Simulation summary

The (001) surface of Pr2Tl [Pmmn] (ending in half a plane of Pr over Pr) was studied in r2SCAN, where its electron work function equals 2.92 eV. Within r2SCAN, the (001) surface of Fe$_5$B$_2$P [I4/mcm] (top layer 2 Fe, then FeB$_2$) is found to have an electron work function of 4.18 eV. The (111) surface of VCrMnAl [F-43m] (ending in half a plane of Cr over Al) was studied in r2SCAN, where its electron work function equals 4.06 eV. cubic HoCu4Ag(110) surface [F-43m, No. 216] (terminated by a half-occupied layer of Cu over HoCu2Ag) was studied in r2SCAN, where its electron work function equals 4.16 eV. The (111) surface of NiRhAs [P4/nmm] (ending in As over Rh) was studied in r2SCAN, where its electron work function equals 4.92 eV. The (010) surface of Ba$_3$LaTe$_4$ [Cmmm] (top layer Te, then 2 Ba) was studied in r2SCAN+rVV10, where its electron work function equals 2.25 eV. Experiment gives ZrAl3 (phase not stated) a work function of 3.31 eV (1400 K, approximate). Within r2SCAN, the (100) surface of cubic zirconium trialuminide (top layer 2 Al, then ZrAl) is found to have an electron work function of 4.30 eV. The (100) surface of Ba$_2$PdPtIn$_4$ [Amm2] (top layer In, then BaPd) was studied in r2SCAN, where its electron work function equals 3.78 eV. The (100) surface of Fe$_{13}$Ge$_3$ [Pm$\bar{3}$m] (top layer Fe$_2$Ge$_2$, then 4 Fe) was studied in r2SCAN, where its electron work function equals 3.94 eV. The (103) surface of NdRh2Ge2 [I4/mmm] (ending in Rh over Ge) was studied in r2SCAN, where its electron work function equals 4.15 eV. Within r2SCAN, the (100) surface of TiCrAl$_6$ [P4/mmm] (top layer CrAl$_3$, then TiAl$_3$) is found to have an electron work function of 4.59 eV. Within r2SCAN, the (101) surface of Dy$_2$CoGa$_8$ [P4/mmm] (top layer Ga, then Dy) is found to have an electron work function of 3.43 eV. The (001) surface of U2Mo3Si4 [P21/c] (ending in half a plane of Mo over U) was studied in r2SCAN, where its electron work function equals 3.36 eV. Within r2SCAN, the (11-21) surface of UNiGa [P-62m] (ending in 2 Ni over 2 U) is found to have an electron work function of 3.25 eV. Within r2SCAN, the (001) surface of BaIr$_2$GaP [I4mm] (top layer Ga, then 2 Ir) is found to have an electron work function of 4.56 eV. Within r2SCAN, tetragonal DyB2C2(100) surface [P4/mbm, No. 127] (terminated by a half-occupied layer of Dy over B) is found to have an electron work function of 2.21 eV. Within r2SCAN, the (011) surface of alpha-La$_3$Al$_{11}$ (top layer Al, then Al and La) is found to have an electron work function of 3.94 eV. The (010) surface of Sc$_2$CoSi$_2$ [C2/m] (top layer Sc$_2$CoSi$_2$, then Sc$_2$CoSi$_2$) was studied in r2SCAN, where its electron work function equals 4.03 eV. The (110) surface of Mn$_3$ZnC [Pm$\bar{3}$m] (top layer MnZnC, then 2 Mn) was studied in r2SCAN, where its electron work function equals 4.27 eV. Within r2SCAN, the (100) surface of EuSn$_3$ [Pm$\bar{3}$m] (top layer 2 Sn, then EuSn) is found to have an electron work function of 4.47 eV. Within r2SCAN, the (001) surface of CaAu$_4$Al$_8$Si [P4mm] (top layer half a layer of Ca, then Au) is found to have an electron work function of 2.54 eV. Within r2SCAN, the (101) surface of NdAg2Ge2 [I4/mmm] (ending in half a plane of Nd over Ag) is found to have an electron work function of 2.80 eV. The (101) surface of Ti$_2$Sn$_3$ [Cmce] (top layer 2 Sn, then Ti) was studied in r2SCAN, where its electron work function equals 4.31 eV. Within r2SCAN, the (100) surface of Y$_6$Mg$_5$Zn [Cmmm] (top layer Y$_6$Mg$_5$Zn, then Y$_6$Mg$_5$Zn) is found to have an electron work function of 3.59 eV.